compound; symmetry; system; method; mean outward shift of the defect site's first shell of neighbours [Å]; largest shift of a host atom [Å]
C1 Sc1 Sn1 Zr1; P-3m1; neutral C vacancy (V_C) (next to 6 Zr), 32-atom cell; r2SCAN; 0.074; 0.076